Computed values

RhPdGa2 (space group P4/mmm) by r²SCAN → electric field gradient V_zz at Rh 2.83 ×10²¹ V/m², Rh quadrupolar asymmetry parameter η_Q 0.00, electric field gradient V_zz at Pd 5.49 ×10²¹ V/m², Pd quadrupolar asymmetry parameter η_Q 0.00, absolute value of eQV_zz/h at the palladium nucleus 87.6 MHz, highest nuclear quadrupole resonance frequency of palladium 26.3 MHz
orthorhombic NaCd2ZnF8 (space group #65) by r²SCAN → electric field gradient V_zz at Na 1.57 ×10²¹ V/m², Na quadrupolar asymmetry parameter η_Q 0.87, absolute value of eQV_zz/h at the sodium nucleus 3.95 MHz, highest nuclear quadrupole resonance frequency of sodium 2.21 MHz, electric field gradient V_zz at Cd -6.68 ×10²¹ V/m², Cd quadrupolar asymmetry parameter η_Q 0.78